With HSE06, we obtain for neutral V<sub>As</sub> in Cu<sub>5</sub>SnAs (P4/mmm) (28-atom supercell, elemental reference states) (remark: doubtful: it includes the strain energy of another functional's geometry) a defect formation energy of 1.42 eV.

Calculations on a neutral Ga-on-C antisite in Hf3GaC2 (P63/mmc) (36-atom cell, from the pure elements) with r²SCAN yield a defect formation energy of 4.61 eV.